Simulation summary

When TaWTe4 (space group Pm, No. 6) is calculated with vdW-DF-cx, the magnetic moment per atom is 0.00 μ_B/atom.

We ran r2SCAN+D4 on As4O7 (space group R-3m, No. 166) and found that its magnetic moment per atom is 0.00 μ_B/atom.

When InTaS2 (space group P-6m2, No. 187) is calculated with r2SCAN, the magnetic moment per atom is 0.00 μ_B/atom.

When Pb3Ti2O7 (space group Pmmn) is calculated with r2SCAN+rVV10, the magnetic moment per atom is 0.00 μ_B/atom.

When SrSn2Br2F4 (space group I4/mmm, No. 139) is calculated with r2SCAN+rVV10, the magnetic moment per atom is 0.00 μ_B/atom.

We ran HSE06 on ilmenite-type LiAsO3 and found that its magnetic moment per atom is 0.00 μ_B/atom.

We ran r2SCAN+rVV10 on RbTlTeO3 (space group P2_1/c, No. 14) and found that its magnetic moment per atom is 0.00 μ_B/atom.

We ran r2SCAN+rVV10 on ordered In0.5Al0.5I2 (space group I4_1/a, No. 88) and found that its magnetic moment per atom is 0.00 μ_B/atom.

When K3Au3P2 (space group R-3m) is calculated with PBEsol, the magnetic moment per atom is 0.00 μ_B/atom.

We ran r2SCAN on K3B6O10Br (space group R3m, No. 160) and found that its magnetic moment per atom is 0.00 μ_B/atom.

We ran r2SCAN on GaSiS (space group R-3m, No. 166) and found that its magnetic moment per atom is 0.00 μ_B/atom.

When W2ReSi2 (space group I4/mmm) is calculated with r2SCAN, the magnetic moment per atom is 0.00 μ_B/atom.

We ran r2SCAN on NaCaBO3 (space group P2_13, No. 198) and found that its magnetic moment per atom is 0.00 μ_B/atom.

We ran r2SCAN on Zr2Ge2SbTe (space group P4/nmm, No. 129) and found that its magnetic moment per atom is 0.00 μ_B/atom.

When CuGe2P3 (space group Cmc2_1, No. 36) is calculated with HSE06+D3, the magnetic moment per atom is 0.00 μ_B/atom.

We ran r2SCAN on LaYFe4B4 (space group P4/mmm, No. 123) and found that its magnetic moment per atom is 0.00 μ_B/atom.

We ran r2SCAN on Ag2Hg (space group Immm, No. 71) and found that its magnetic moment per atom is 0.00 μ_B/atom.

We ran r2SCAN+rVV10 on Na2AgBi (space group P4/mmm) and found that its magnetic moment per atom is 0.00 μ_B/atom.

When BaPb2Bi2 (space group R-3m, No. 166) is calculated with r2SCAN+rVV10, the magnetic moment per atom is 0.00 μ_B/atom.

We ran r2SCAN on TlInTeS (space group R3m, No. 160) and found that its magnetic moment per atom is 0.00 μ_B/atom.

When InGeTe3 (space group R-3, No. 148) is calculated with rev-vdW-DF2, the magnetic moment per atom is 0.00 μ_B/atom.

When La2NiIrSi2 (space group Imm2, No. 44) is calculated with r2SCAN+rVV10, the magnetic moment per atom is 0.00 μ_B/atom.

When NbS2BrCl (space group Cm) is calculated with r2SCAN+D4, the magnetic moment per atom is 0.00 μ_B/atom.

We ran r2SCAN on Y2MgPt (space group Fm-3m, No. 225) and found that its magnetic moment per atom is 0.00 μ_B/atom.